Computed values

r2SCAN run on α-Al2O3 (R-3c), vacancy of O next to interstitial H finished: metastable (+3/+2) CTL above the VBM = 2.76 eV, metastable (0/-1) CTL above the VBM = 6.24 eV, metastable (-1/-2) CTL above the VBM = 6.99 eV, metastable (-2/-3) CTL above the VBM = 7.15 eV
r2SCAN with HSE06 band edges run on O8Sn3Ti (Immm), Nb incorporated on the Ti sublattice (remark: further charges may be stable) finished: zero-phonon energy for hole capture at a centre of charge 0 = 2.90 eV, reorganization energy for hole capture by the q = 0 defect = 0.75 eV, average phonon energy for hole capture in charge state 0 = 81 meV, lower bound on the Huang–Rhys factor S for hole capture in charge state 0 = 9.3, classical hole capture barrier from the configuration coordinate diagram (initial charge 0) = 1.53 eV, emission peak energy for radiative hole capture in charge state 0 = 2.14 eV